{"compound": "PbGe3Si8", "space_group": "P3m1, trigonal", "method": "r2SCAN", "average volume per atom [Å³ per atom]": 22.1}